Calculated properties

We ran r2SCAN-D4/SMD//B3LYP-D4 on Si-H bond cleavage in SiH2(SiH3)-H (Si cluster model) by aqueous HF (with 3 extra water molecules treated explicitly, 1 mol L⁻¹ etchant, direct pathway involving no adduct) (remark: this method missed its lab check) and found that its overall free-energy barrier ΔG‡ (25 °C, largest climb from the reactants or any earlier minimum) is 76.4 kJ mol⁻¹ and its decadic logarithm of the Eyring–Polanyi rate per bond in s⁻¹ at 25 °C with etchant at 1 mol dm⁻³ is -0.6.